crystal	symmetry	case	method	remark	quadrupole coupling constant eQV_zz/h for titanium-47 [MHz]
rutile TiO2	P42/mnm	Os on Ti's site, charge 0, spin 1, about D2h symmetry, nucleus: Ti with 6 O at 1.92 to 1.97 Å, 3.59 Å from the atom with the most spin, mean of 4 alike	r2SCAN on HSE06 geometries	not checked against measurements	-13.3